{"formula": "CuMnCrS₄", "sg": "Imma", "xc": "DFT-r2SCAN", "square root of the per-axis mean-square displacement (MSD) of Cu at 298 K [Å]": 0.093, "square root of the per-axis mean-square displacement (MSD) of Mn at 298 K [Å]": 0.075, "square root of the per-axis mean-square displacement (MSD) of Cr at 298 K [Å]": 0.074, "square root of the per-axis mean-square displacement (MSD) of S at 298 K [Å]": 0.079}
{"formula": "Mn5B3", "sg": "I4/mcm", "xc": "DFT-r2SCAN", "square root of the per-axis mean-square displacement (MSD) of Mn at 298 K [Å]": 0.054, "square root of the per-axis mean-square displacement (MSD) of B at 298 K [Å]": 0.067}
{"formula": "KLuO₂", "sg": "R-3m", "xc": "DFT-r2SCAN", "square root of the per-axis mean-square displacement (MSD) of K at 298 K [Å]": 0.102, "square root of the per-axis mean-square displacement (MSD) of Lu at 298 K [Å]": 0.064, "square root of the per-axis mean-square displacement (MSD) of O at 298 K [Å]": 0.076}
{"formula": "Sr3AlSb3", "sg": "Cmce", "xc": "r²SCAN+rVV10", "square root of the per-axis mean-square displacement (MSD) of Sr at 298 K [Å]": 0.116, "square root of the per-axis mean-square displacement (MSD) of Al at 298 K [Å]": 0.103, "square root of the per-axis mean-square displacement (MSD) of Sb at 298 K [Å]": 0.107}
{"formula": "orthorhombic MnCoSi", "xc": "DFT-r2SCAN", "square root of the per-axis mean-square displacement (MSD) of Mn at 298 K [Å]": 0.072, "square root of the per-axis mean-square displacement (MSD) of Co at 298 K [Å]": 0.062, "square root of the per-axis mean-square displacement (MSD) of Si at 298 K [Å]": 0.067}
{"formula": "Sr₆CdHf(BO₃)₆", "sg": "R-3", "xc": "DFT-r2SCAN", "square root of the per-axis mean-square displacement (MSD) of Sr at 298 K [Å]": 0.091, "square root of the per-axis mean-square displacement (MSD) of Cd at 298 K [Å]": 0.084, "square root of the per-axis mean-square displacement (MSD) of Hf at 298 K [Å]": 0.067, "square root of the per-axis mean-square displacement (MSD) of B at 298 K [Å]": 0.082, "square root of the per-axis mean-square displacement (MSD) of O at 298 K [Å]": 0.098}
{"formula": "Cu₂SiSe₃", "sg": "Cmc2₁", "xc": "DFT-r2SCAN", "square root of the per-axis mean-square displacement (MSD) of Cu at 298 K [Å]": 0.128, "square root of the per-axis mean-square displacement (MSD) of Si at 298 K [Å]": 0.090, "square root of the per-axis mean-square displacement (MSD) of Se at 298 K [Å]": 0.096}
{"formula": "BaSe₂S", "sg": "P-42₁m", "xc": "r²SCAN+rVV10", "square root of the per-axis mean-square displacement (MSD) of Ba at 298 K [Å]": 0.121, "square root of the per-axis mean-square displacement (MSD) of Se at 298 K [Å]": 0.117, "square root of the per-axis mean-square displacement (MSD) of S at 298 K [Å]": 0.122}
{"formula": "RhSbSe", "sg": "P2₁3", "xc": "DFT-r2SCAN", "square root of the per-axis mean-square displacement (MSD) of Rh at 298 K [Å]": 0.060, "square root of the per-axis mean-square displacement (MSD) of Sb at 298 K [Å]": 0.064, "square root of the per-axis mean-square displacement (MSD) of Se at 298 K [Å]": 0.066}
{"formula": "TlAuCl4", "sg": "C2/c", "xc": "r²SCAN+rVV10", "square root of the per-axis mean-square displacement (MSD) of Tl at 298 K [Å]": 0.193, "square root of the per-axis mean-square displacement (MSD) of Au at 298 K [Å]": 0.147, "square root of the per-axis mean-square displacement (MSD) of Cl at 298 K [Å]": 0.179}
{"formula": "La₂SiO₄Se", "sg": "Pbcm", "xc": "DFT-r2SCAN", "square root of the per-axis mean-square displacement (MSD) of La at 298 K [Å]": 0.084, "square root of the per-axis mean-square displacement (MSD) of Si at 298 K [Å]": 0.066, "square root of the per-axis mean-square displacement (MSD) of O at 298 K [Å]": 0.083, "square root of the per-axis mean-square displacement (MSD) of Se at 298 K [Å]": 0.103}
{"formula": "SrLa₂Te₄", "sg": "I-42d", "xc": "r²SCAN+rVV10", "square root of the per-axis mean-square displacement (MSD) of Sr at 298 K [Å]": 0.109, "square root of the per-axis mean-square displacement (MSD) of La at 298 K [Å]": 0.099, "square root of the per-axis mean-square displacement (MSD) of Te at 298 K [Å]": 0.099}
{"formula": "niobium digermanide", "sg": "P6₄22", "xc": "DFT-r2SCAN", "square root of the per-axis mean-square displacement (MSD) of Nb at 298 K [Å]": 0.057, "square root of the per-axis mean-square displacement (MSD) of Ge at 298 K [Å]": 0.068}
{"formula": "Rb₂Pd₃S₄", "sg": "Fmmm", "xc": "DFT-r2SCAN", "square root of the per-axis mean-square displacement (MSD) of Rb at 298 K [Å]": 0.178, "square root of the per-axis mean-square displacement (MSD) of Pd at 298 K [Å]": 0.130, "square root of the per-axis mean-square displacement (MSD) of S at 298 K [Å]": 0.141}
{"formula": "Zn₃CoO₄", "sg": "Pmn2₁", "xc": "r²SCAN+U", "square root of the per-axis mean-square displacement (MSD) of Zn at 298 K [Å]": 0.088, "square root of the per-axis mean-square displacement (MSD) of Co at 298 K [Å]": 0.086, "square root of the per-axis mean-square displacement (MSD) of O at 298 K [Å]": 0.086}
{"formula": "ZnScAlO₄", "sg": "Imma", "xc": "DFT-r2SCAN", "square root of the per-axis mean-square displacement (MSD) of Zn at 298 K [Å]": 0.072, "square root of the per-axis mean-square displacement (MSD) of Sc at 298 K [Å]": 0.065, "square root of the per-axis mean-square displacement (MSD) of Al at 298 K [Å]": 0.063, "square root of the per-axis mean-square displacement (MSD) of O at 298 K [Å]": 0.066}